Computed values

1. GeSiO4 in P21/c, (010) surface, 4.3 Å film: HSE06@PBE ionization energy 10.04 eV
2. HfZrO4 in P21/m, (001) surface, 7.1 Å film: HSE06@PBE (remark: doubtful: the cells may differ in a second way, such as a distortion that only some of them made, so their differences needn't come from the stated change) ionization energy 7.04 eV